Simulation summary

Sr₇Al₁₃ [P3̄m1]; r²SCAN; 400–700 nm absorption cross section per volume of a sphere in water in the small-particle limit: 16 μm²/μm³; 700–1350 nm absorption cross section per volume of a sphere in water in the small-particle limit: 5.4 μm²/μm³
SrYPd4In2 [P-6m2]; r²SCAN; 400–700 nm absorption cross section per volume of a sphere in water in the small-particle limit: 31 μm²/μm³; 700–1350 nm absorption cross section per volume of a sphere in water in the small-particle limit: 5.0 μm²/μm³